{"formula": "YGa4BN6", "sg": "P3m1", "xc": "PBEsol", "hole mass (harmonic mean over directions) [m_e]": 1.139}
{"formula": "LaIr3Si2", "sg": "P6/mmm", "xc": "WC", "remark": "doubtful: it includes the strain energy of another functional's geometry", "energy of formation [eV/atom]": -0.9}
{"formula": "WTi2ReS8", "sg": "P-6m2", "case": "+1.6% biaxial strain in the (0001) plane", "xc": "PBE", "remark": "doubtful: the average over energy may be far from the value at the Fermi level itself, and can even change the other way", "density of states within about 0.4 eV of the Fermi level [states/eV per atom]": 0.366}
{"formula": "Cr3Ir", "sg": "Pm-3n", "xc": "PET-MAD-S 1.6 (machine-learned potential)", "remark": "without LO-TO splitting", "top optical phonon [cm-1]": 227}
{"formula": "MoSiO4", "sg": "Cmmm", "xc": "r2SCAN", "remark": "doubtful: it includes the strain energy of another functional's geometry", "energy of formation [eV/atom]": -2.4}
{"formula": "Cd7Si", "sg": "P4/mmm", "case": "+0.5% strain applied along the [001] axis", "xc": "PET-MAD-S 1.6 (machine-learned potential)", "energy relative to the unstrained cell [meV/atom]": 0.087, "uniaxial stress, positive in tension [GPa]": 0.262}
{"formula": "SnSi3C2Ge2", "sg": "P3m1", "xc": "GFN1-xTB (tight binding)", "volume [Å³/atom]": 17}
{"formula": "CaCd2", "sg": "I4/mmm", "xc": "PBEsol", "remark": "without LO-TO splitting", "top optical phonon [cm-1]": 165}